| Crystal | Symmetry | Functional | Mean density of states in a window of roughly ±0.2 eV centred on EF [states/eV per atom] |
|---|---|---|---|
| Al4Ni3Pt | Cmmm, orthorhombic | DFT (r2SCAN) | 0.368 |